Compound, Space group, System, measured, Functional, Remark, Electron band mass [mₑ]
Al5C3N, "P6_3/mmc, no. 194", uniaxial strain ε = -2% along [0001], -, PBE+D3, -, 0.34
MgZn3O4, "Cc, no. 9", -, -, GLLB-SC, -, 0.30
SnGe3Si2N8, Pm, -, -, TPSS, -, 0.30
delafossite AuAlO2, "R-3m, no. 166", -, -, GGA-PBEsol, -, 0.55
NaMgBO3, "C2/c, no. 15", uniaxial strain ε = +1% along [100], -, GGA-PBE, -, 0.46
Na2PtH4, "I4/mmm, no. 139", -, -, GGA-PBE, -, 0.51
TiGeSi2N4O2, P1, +1% uniaxial strain along [010], -, GGA-PBEsol, doubtful, 1.41
GaAl2BN4, "P3m1, no. 156", -, -, GGA-PBE, -, 0.33
HfZr3Se8, "P-43m, no. 215", -, -, r²SCAN, -, 0.40
GaAl3B2As6, "Cm, no. 8", (001) in-plane biaxial strain of -1.5%, -, GGA-PBE, -, 0.22
ScN, P63/mmc, -0.75% biaxial strain in the (0001) plane, -, GGA-PBE, -, 0.36
Sc2Y2Al3N7, "Cm, no. 8", -, -, PW91, -, 0.41
CaBi2SnO6, "R-3, no. 148", (0001) in-plane biaxial strain of -1.5%, -, AM05, -, 0.54
Rb2TaNbO6, "Pmm2, no. 25", under 10 GPa, -, r²SCAN, -, 0.44
Ta3VO10, "Pm, no. 6", constrained to the Ta3NbO10 lattice, -, LDA+U, -, 1.82
MoW3S2Se6, -, "2D sheet, under an in-plane biaxial strain of -1%", -, GGA-PBE, -, 1.19
YGaInN3, "P3m1, no. 156", constrained to the YScInN3 lattice, -, PBE+rVV10L, -, 0.11
orthorhombic SiSe2, Ibam, -, -, DFT-LDA, doubtful: it relaxed to a cell whose proportions differ from the given one's by over 8%, 0.46
MgCdSnGeO6, "R3, no. 146", -, -, RPBE, -, 0.24
Ga5AlN6, "P31m, no. 157", uniaxial strain ε = +2% along [11-20], -, DFT-LDA, -, 0.18
LiAlO2, P41212, +1.6% biaxial strain in the (001) plane, -, GGA-PBE, -, 0.46
ScIn3O6, "R3, no. 146", (0001) in-plane biaxial strain of -0.8%, -, LAK, -, 0.30
NbReMo2Se8, "Imm2, no. 44", -, -, r²SCAN, -, 0.66
wurtzite CdTe, "P6_3mc, no. 186", -, CdTe (F-43m): electron mass = 0.11 m_e (density-of-states), DFT-LDA, -, 0.06